DFT results

monoclinic aluminum bismuth sulfide (AlBiS$_{2}$) (No. 12), lead atom occupying an aluminum lattice site, 1 of 8 replaced
functional: rVV10
remark: doubtful: it includes the strain energy of another functional's geometry
substitution energy: 3.22 eV

L12 Pt3Ag (Pm-3m), Zn substituting for Pt, 1 in 24
functional: MACE-MPA-0 (machine-learned potential)
substitution energy: -1.13 eV

Li2FeBr4 (Cmmm), Cr substituting for Fe, 1 in 4
functional: r2SCAN
substitution energy: -0.77 eV

Pb4Se3Te (P4/mmm), P substituting for Te, 1 in 4
functional: MS1
remark: doubtful: it includes the strain energy of another functional's geometry
substitution energy: 1.37 eV